Simulation summary

compound	symmetry	method	Se-site bond length averaged over the 6 nearest neighbours [Å]
magnesium zinc selenide (Mg₅ZnSe₆)	C2/m	GGA-PBEsol	2.711